Computed values

* monoclinic Pd1 S6 Ta2 [#12], W on the Ta site, 1 in 6: HSE06+D3(BJ) DOS within ~0.4 eV of E_F 0.114 states/eV per atom